DFT results

Crystal & Space group & Case & Functional & Remark & Result \\
\hline
HgTl2Se2 & Pbam & (010) surface plane, 17.1 Å slab & rev-vdW-DF2 & - & VBM depth below vacuum 5.06 eV \\
Al2GaCuRh2Hf3 & Cm & Zn incorporated on the Al sublattice, site fraction 1/6 & PET-MAD-S 1.6 (machine-learned potential) & - & substitution energy 0.51 eV \\
Ti8C3P2N3 & P-3m1 & - & HSE06 hybrid DFT & - & E_form -1.38 eV per atom \\
YScO4 & Cm & (010) surface, 5.3 Å film & r2SCAN meta-GGA & - & VBM depth below vacuum 4.19 eV \\
NiTi2ZrSi4 & Pm & Hf incorporated on the Zr sublattice, site fraction 1/4 & HISS & - & density of electronic states g(E) within roughly 0.4 eV on either side of the Fermi level 0.358 states/eV per atom \\
Ti3MgC & Pm-3m & - & DFT-LDA & - & density of electronic states g(E) within roughly 0.4 eV on either side of the Fermi level 0.664 states/eV per atom \\
Al3CoTa2 & R-3m & - & r2SCAN+SOC & - & density of electronic states g(E) within roughly 0.4 eV on either side of the Fermi level 0.702 states/eV per atom \\
alpha-zirconium diiodide & P21/m & ultrathin sheet, thickness 1 layer & HSE12 & - & VBM depth below vacuum 4.54 eV \\
Ga2NP & Cm & neutral Li interstitial, 24-atom supercell, referenced to the pure elements & DFT (PBEsol) & - & E_f 0.26 eV \\
IrLa2Ge3 & P6/mmm & Ru incorporated on the Ir sublattice, site fraction 1/4 & r2SCAN+D3(BJ)+SOC & - & density of electronic states g(E) within roughly 0.4 eV on either side of the Fermi level 0.443 states/eV per atom \\
Sr2PdGe2 & C2/m & - & DFT (PBEsol) & - & density of electronic states g(E) within roughly 0.4 eV on either side of the Fermi level 0.531 states/eV per atom \\
V2CoPd & P4/mmm & (110) surface, 5.5 Å film & WC & - & work function Φ 4.22 eV \\
CoTiSi & P-62m & - & AM05 & doubtful: the average over energy may be far from the value at the Fermi level itself, and can even change the other way & density of electronic states g(E) within roughly 0.4 eV on either side of the Fermi level 0.722 states/eV per atom \\
ZnRhRuTi & - & slab cut parallel to the (110) plane, roughly 9 angstroms thick & DFT (PBEsol) & - & density of electronic states g(E) within roughly 0.2 eV on either side of the Fermi level 0.647 states/eV per atom \\
FeRuTaSc & F-43m & (110) surface plane, 8.7 Å slab & r2SCAN-L & - & calculated electronic band gap 0.00 eV \\
Mg3RhPt2In3 & P31m & neutral Mg-on-In antisite, 54-atom cell & DFT (PBEsol) & - & mean radial shift ⟨Δr⟩ of the defect's first neighbours (negative if inward) -0.008 Å; maximum host-atom displacement 0.088 Å \\